First-principles data

Compound	Space group	Method	Remark	Result
HfPd6Sn	#123	PET-OMat-S (machine-learned potential)	without LO-TO splitting	highest zone-center phonon 191 cm-1
Ba2SrAg3In9	#42	r2SCAN	-	volume 27.7 Å³/atom